{"compound": "BiTl₂Rb", "space_group": "No. 139", "system": "neutral V_Rb, biaxial ε∥ = -0.8% on (001), 32 atoms/cell", "method": "PBE", "DOS near EF (about ±0.4 eV) [states/eV per atom]": 0.267}
{"compound": "GaCa", "space_group": "No. 63", "system": "Sn_Ga, 25% Sn doping", "method": "RPBE", "DOS near EF (about ±0.4 eV) [states/eV per atom]": 0.543}
{"compound": "TiTaC2", "space_group": "R-3m", "system": "B substituting for C, 1 in 14", "method": "vdW-DF-C09", "DOS near EF (about ±0.4 eV) [states/eV per atom]": 0.286}
{"compound": "NiAl3", "space_group": "Cmmm", "system": "neutral Al vacancy (next to 10 Al and 2 Ni), 32-atom cell", "method": "PBE", "DOS near EF (about ±0.4 eV) [states/eV per atom]": 0.448}
{"compound": "Nb₂Ta₃C₅", "space_group": "No. 12", "system": "W_Ta (site 1 of 2), 16.7% W doping", "method": "PBEsol", "DOS near EF (about ±0.4 eV) [states/eV per atom]": 0.344}
{"compound": "NbSiC₂", "space_group": "No. 156", "system": "neutral V_Nb (site 2 of 2), simulation box of 32 atoms", "method": "PBE", "DOS near EF (about ±0.4 eV) [states/eV per atom]": 0.274}
{"compound": "Pd2Pt2GeSi3", "space_group": "Pm", "method": "r2SCAN", "DOS near EF (about ±0.4 eV) [states/eV per atom]": 0.270}
{"compound": "CoFe₆Mn", "space_group": "No. 123", "method": "PBE", "DOS near EF (about ±0.4 eV) [states/eV per atom]": 0.939, "spin polarisation of the electronic states near the Fermi level [%]": 24.09, "max. atomic spin moment ms [μ_B]": 2.353}
{"compound": "AgLi₃", "space_group": "No. 194", "system": "Mg_Li, on 1 of 18 sublattice sites", "method": "PBE", "DOS near EF (about ±0.4 eV) [states/eV per atom]": 0.337}
{"compound": "Re3Ir", "space_group": "I4/mmm", "method": "r2SCAN", "DOS near EF (about ±0.4 eV) [states/eV per atom]": 0.722}
{"compound": "TiZrSi₄", "space_group": "No. 22", "system": "Ta_Zr, on 1 of 6 sublattice sites", "method": "LDA", "DOS near EF (about ±0.4 eV) [states/eV per atom]": 0.336}
{"compound": "W2Ti2C3Si", "space_group": "P-3m1", "system": "Nb substituting for W (6-fold site), 25% Nb", "method": "PBE", "DOS near EF (about ±0.4 eV) [states/eV per atom]": 0.374}
{"compound": "CoW₂B₂", "space_group": "No. 71", "method": "PBE", "DOS near EF (about ±0.4 eV) [states/eV per atom]": 0.478}
{"compound": "Zr₂Hf₂CN₃", "space_group": "No. 166", "system": "O_N (next to 3 Hf and 3 Zr), 8.33% O doping", "method": "PBE", "DOS near EF (about ±0.4 eV) [states/eV per atom]": 0.283}
{"compound": "Ir₃RhO₈", "space_group": "No. 65", "system": "Cl_O (site 2 of 3), on 1 of 16 sublattice sites", "method": "PBE", "DOS near EF (about ±0.4 eV) [states/eV per atom]": 0.490}
{"compound": "PdIn", "space_group": "Pm-3m", "system": "Ag substituting for In, 1 in 16", "method": "r2SCAN", "DOS near EF (about ±0.4 eV) [states/eV per atom]": 0.313}
{"compound": "AlGaScHf", "space_group": "No. 74", "method": "PW91", "DOS near EF (about ±0.4 eV) [states/eV per atom]": 0.794}
{"compound": "MoW₂NbSe₈", "space_group": "No. 25", "system": "neutral V_Se (site 1 of 4), simulation box of 24 atoms", "method": "GFN1-xTB (tight binding)", "DOS near EF (about ±0.4 eV) [states/eV per atom]": 0.389}
{"compound": "Al₃N₂As", "space_group": "No. 8", "system": "Te_As, on 1 of 5 sublattice sites", "method": "PBE", "DOS near EF (about ±0.4 eV) [states/eV per atom]": 0.120}
{"compound": "MoNb₂TiSi₈", "space_group": "No. 21", "system": "neutral V_Si (next to 1 Mo, 3 Nb, 9 Si and 1 Ti), simulation box of 24 atoms", "method": "PBEsol", "DOS near EF (about ±0.4 eV) [states/eV per atom]": 0.381}
{"compound": "AuCu3-type Sn₃La", "system": "Sr_La, on 1 of 8 sublattice sites", "method": "PBEsol", "DOS near EF (about ±0.4 eV) [states/eV per atom]": 0.550}
{"compound": "NbTa₂P₃", "space_group": "No. 5", "method": "r2SCAN", "DOS near EF (about ±0.4 eV) [states/eV per atom]": 0.192}
{"compound": "Pd₅Ti₃", "space_group": "No. 123", "system": "Sc_Ti (next to 10 Pd and 4 Ti), on 1 of 12 sublattice sites", "method": "PBEsol", "DOS near EF (about ±0.4 eV) [states/eV per atom]": 0.772}
{"compound": "Nb₅HfN₆", "space_group": "No. 12", "method": "r2SCAN", "DOS near EF (about ±0.4 eV) [states/eV per atom]": 0.351}